Simulation summary

Q: What does BLYP give for ordered Ba0.5Sr0.5HfO3 in Imm2 (remark: doubtful)?
A: The directional harmonic mean hole mass ⟨1/mh*⟩⁻¹ is 2.148 m_e.

Q: What does DFT-PBEsol give for GaAlPSb in Pmm2 (remark: doubtful: the gap is so narrow that the bands may be inverted)?
A: The directional harmonic mean hole mass ⟨1/mh*⟩⁻¹ is 0.151 m_e.